Compound & Symmetry & Theory & Result \\
\hline
SrPtGe2 & R-3m & r2SCAN+rVV10 & density of states within about 0.2 eV of the Fermi level 0.293 states/eV per atom; mean Fermi velocity 7.476 10⁵ m/s \\
Ti3Zn2Al & P4/mmm & DFT (PBEsol) & density of states within about 0.2 eV of the Fermi level 0.967 states/eV per atom; shear modulus (Hill average) 52.22 GPa; Young's modulus (Hill average) 137.1 GPa; elastic constant C11 147.6 GPa; elastic constant C12 110.2 GPa; elastic constant C13 105.4 GPa \\